DFT results

With PBEsol, we obtain for Rb2CN2 [C2/m] a total (electronic + ionic) dielectric constant of 7.6.

With PBEsol, we obtain for tetragonal Cu₂GaBTe₄ [#82] (-1% strain applied along the [100] axis) (remark: doubtful) a total (electronic + ionic) dielectric constant of 14.4.

Calculations on Na2Hf3ZrN6 [Cm] with r²SCAN yield a total (electronic + ionic) dielectric constant of 33.7.

With r²SCAN, we obtain for tetragonal Ag₂AlBS₄ [#82] (biaxially strained by +1.5% in the (001) plane) a total (electronic + ionic) dielectric constant of 8.7.

Calculations on monoclinic La₂HfZrN₂O₄ [#5] with r²SCAN yield a total (electronic + ionic) dielectric constant of 45.2.

With r²SCAN+D4, we obtain for trigonal Ca₂MgO₃ [#164] a total (electronic + ionic) dielectric constant of 13.5.

Calculations on InAl3P4 [P3m1] (+2.25% shear strain between [0001] and [1-100]) with PBEsol yield a total (electronic + ionic) dielectric constant of 11.2.

With PBEsol, we obtain for orthorhombic Li₅NBr₂ [#71] (under 4 GPa pressure) a total (electronic + ionic) dielectric constant of 7.0.

Calculations on monoclinic Mg₂CdHgZnS₅ [#8] with r²SCAN yield a total (electronic + ionic) dielectric constant of 9.4.

With PBEsol, we obtain for rhombohedral Cd₄MgS₄Se [#160] (biaxially strained by +2.4% in the (112̄0) plane) (remark: doubtful) a total (electronic + ionic) dielectric constant of 9.8.

With LDA+U, we obtain for 2H-YCuO₂ [#194] a total (electronic + ionic) dielectric constant of 9.6.

Experimentally, SrTiO3 (cubic, Pm-3m) has a static permittivity of 310. With r²SCAN, we obtain for rhombohedral strontium titanate [#148] a total (electronic + ionic) dielectric constant of 16.6.